DFT results

| crystal | symmetry | functional | result |
|---|---|---|---|
| LaMg₂AuGa | I4mm | DFT (r2SCAN) | lanthanum 5d density of states at the Fermi energy per eV per lanthanum atom 1.14; lanthanum 4f density of states at the Fermi energy per eV per lanthanum atom 0.11; gold 5d density of states at the Fermi energy per eV per gold atom 0.078; gallium 4s density of states at the Fermi energy per eV per gallium atom 0.035; gallium 4p density of states at the Fermi energy per eV per gallium atom 0.87 |
| Sr₃Ag₄Zn₄ | Immm | DFT (r2SCAN) | strontium 4d density of states at the Fermi energy per eV per strontium atom 0.70; silver 4d density of states at the Fermi energy per eV per silver atom 0.034; zinc 3d density of states at the Fermi energy per eV per zinc atom 0.005 |
| Mn₆Fe₇ | R3̄m | DFT (r2SCAN) | manganese 3d density of states at the Fermi energy per eV per manganese atom 0.34; iron 3d density of states at the Fermi energy per eV per iron atom 0.49 |
| ordered MgIn₀.₂Ga₀.₈ | P4/mmm | DFT (r2SCAN) | indium 5s density of states at the Fermi energy per eV per indium atom 0.10; indium 5p density of states at the Fermi energy per eV per indium atom 0.42; gallium 4s density of states at the Fermi energy per eV per gallium atom 0.11; gallium 4p density of states at the Fermi energy per eV per gallium atom 0.43 |
| Fe₃Zn₂ | P1̄ | DFT (r2SCAN) | iron 3d density of states at the Fermi energy per eV per iron atom 0.49; zinc 3d density of states at the Fermi energy per eV per zinc atom 0.013 |
| Ba₂Ti₂O₅ | P4/mmm | r2SCAN+U | barium 5d density of states at the Fermi energy per eV per barium atom 0.066; titanium 3d density of states at the Fermi energy per eV per titanium atom 0.39; oxygen 2p density of states at the Fermi energy per eV per oxygen atom 0.017 |
| ScRh₂Sn | P4/mmm | DFT (r2SCAN) | scandium 3d density of states at the Fermi energy per eV per scandium atom 0.33; rhodium 4d density of states at the Fermi energy per eV per rhodium atom 0.36; tin 5s density of states at the Fermi energy per eV per tin atom 0.095; tin 5p density of states at the Fermi energy per eV per tin atom 0.23 |
| CeCoSi | P4/nmm | DFT (r2SCAN) | cerium 5d density of states at the Fermi energy per eV per cerium atom 0.50; cerium 4f density of states at the Fermi energy per eV per cerium atom 1.27; cobalt 3d density of states at the Fermi energy per eV per cobalt atom 0.43; silicon 3p density of states at the Fermi energy per eV per silicon atom 0.28 |
| Hf₂Zr₁₃ | P1̄ | DFT (r2SCAN) | hafnium 5d density of states at the Fermi energy per eV per hafnium atom 0.66; zirconium 4d density of states at the Fermi energy per eV per zirconium atom 0.74 |
| Co₂Ni | C2/m | DFT (r2SCAN) | cobalt 3d density of states at the Fermi energy per eV per cobalt atom 0.78; nickel 3d density of states at the Fermi energy per eV per nickel atom 0.68 |
| Mn₂Ni₉Al | P4/mmm | DFT (r2SCAN) | manganese 3d density of states at the Fermi energy per eV per manganese atom 0.26; nickel 3d density of states at the Fermi energy per eV per nickel atom 0.49; aluminum 3p density of states at the Fermi energy per eV per aluminum atom 0.23 |
| SrPd₇Sn₂P₂ | C2/m | DFT (r2SCAN) | strontium 4d density of states at the Fermi energy per eV per strontium atom 0.32; palladium 4d density of states at the Fermi energy per eV per palladium atom 0.26; tin 5s density of states at the Fermi energy per eV per tin atom 0.11; tin 5p density of states at the Fermi energy per eV per tin atom 0.36; phosphorus 3p density of states at the Fermi energy per eV per phosphorus atom 0.48 |
| Pd₃V₄Te₁₆ | C2/m | r2SCAN+rVV10 | palladium 4d density of states at the Fermi energy per eV per palladium atom 0.13; vanadium 3d density of states at the Fermi energy per eV per vanadium atom 0.75; tellurium 5s density of states at the Fermi energy per eV per tellurium atom 0.011; tellurium 5p density of states at the Fermi energy per eV per tellurium atom 0.31 |
| Fe5Co6Ge | Immm | DFT (r2SCAN) | iron 3d density of states at the Fermi energy per eV per iron atom 0.27; cobalt 3d density of states at the Fermi energy per eV per cobalt atom 0.12; germanium 4s density of states at the Fermi energy per eV per germanium atom 0.038; germanium 4p density of states at the Fermi energy per eV per germanium atom 0.23 |
| Ac₄AlTe₃ | Pm3̄m | r2SCAN+rVV10 | aluminum 3p density of states at the Fermi energy per eV per aluminum atom 0.21; actinium 6d density of states at the Fermi energy per eV per actinium atom 0.39; actinium 5f density of states at the Fermi energy per eV per actinium atom 0.059; tellurium 5s density of states at the Fermi energy per eV per tellurium atom 0.002; tellurium 5p density of states at the Fermi energy per eV per tellurium atom 0.031 |
| Cs2Ag2VTe4 | C222 | r2SCAN+rVV10 | silver 4d density of states at the Fermi energy per eV per silver atom 0.041; vanadium 3d density of states at the Fermi energy per eV per vanadium atom 1.23; tellurium 5s density of states at the Fermi energy per eV per tellurium atom 0.002; tellurium 5p density of states at the Fermi energy per eV per tellurium atom 0.17 |
| Ba₂CuZn₂ | C2/m | DFT (r2SCAN) | barium 5d density of states at the Fermi energy per eV per barium atom 1.02; copper 3d density of states at the Fermi energy per eV per copper atom 0.058; zinc 3d density of states at the Fermi energy per eV per zinc atom 0.005 |
| ordered BaMgGe₀.₅Si₀.₅ | P4mm | DFT (r2SCAN) | barium 5d density of states at the Fermi energy per eV per barium atom 0.078; germanium 4s density of states at the Fermi energy per eV per germanium atom 0.001; germanium 4p density of states at the Fermi energy per eV per germanium atom 0.15; silicon 3p density of states at the Fermi energy per eV per silicon atom 0.14 |
| La₂AgIn | Fm3̄m | DFT (r2SCAN) | lanthanum 5d density of states at the Fermi energy per eV per lanthanum atom 1.15; lanthanum 4f density of states at the Fermi energy per eV per lanthanum atom 0.074; silver 4d density of states at the Fermi energy per eV per silver atom 0.089; indium 5s density of states at the Fermi energy per eV per indium atom 0.025; indium 5p density of states at the Fermi energy per eV per indium atom 0.58 |
| MoIr₂Ge₃ | Pmc2₁ | DFT (r2SCAN) | molybdenum 4d density of states at the Fermi energy per eV per molybdenum atom 1.61; iridium 5d density of states at the Fermi energy per eV per iridium atom 0.98; germanium 4s density of states at the Fermi energy per eV per germanium atom 0.027; germanium 4p density of states at the Fermi energy per eV per germanium atom 0.24 |
| Sb₂Se | P2₁/m | r2SCAN+rVV10 | antimony 5s density of states at the Fermi energy per eV per antimony atom 0.009; antimony 5p density of states at the Fermi energy per eV per antimony atom 0.037; selenium 4p density of states at the Fermi energy per eV per selenium atom 0.023 |
| Sr₂ZnGa₅ | Cmcm | DFT (r2SCAN) | strontium 4d density of states at the Fermi energy per eV per strontium atom 0.34; zinc 3d density of states at the Fermi energy per eV per zinc atom 0.007; gallium 4s density of states at the Fermi energy per eV per gallium atom 0.022; gallium 4p density of states at the Fermi energy per eV per gallium atom 0.24 |
| NiIrTe₄ | P2/m | r2SCAN+rVV10 | nickel 3d density of states at the Fermi energy per eV per nickel atom 0.28; iridium 5d density of states at the Fermi energy per eV per iridium atom 0.23; tellurium 5s density of states at the Fermi energy per eV per tellurium atom 0.012; tellurium 5p density of states at the Fermi energy per eV per tellurium atom 0.33 |
| LaNi2Pt | R-3m | DFT (r2SCAN) | lanthanum 5d density of states at the Fermi energy per eV per lanthanum atom 0.52; lanthanum 4f density of states at the Fermi energy per eV per lanthanum atom 0.054; nickel 3d density of states at the Fermi energy per eV per nickel atom 0.86; platinum 5d density of states at the Fermi energy per eV per platinum atom 0.66 |